First-principles data

When the reaction C=C + NH3 → C(NH2)-CH of one molecule with one C=C bond in C₉₆H₅₄ model of a-C:H at 36 at% H (at one 1.34 Å bond picked as typical, with the attacked C bonded to 1 H and 2 C, and the double bond's other C to 3 C at angles of 117° and 126° to the bond, with the molecule beside it, before it reacts) is calculated with r²SCAN+rVV10 (remark: the glass is a bond-switching model), the distance from the attacked C to the double bond's other C is 1.34 Å, the interatomic distance from the attacked C center to the N of the reacting molecule is 3.11 Å, the separation between the incoming molecule's N and the transferred H is 1.02 Å and the distance from the double bond's other C to the transferred H is 3.83 Å.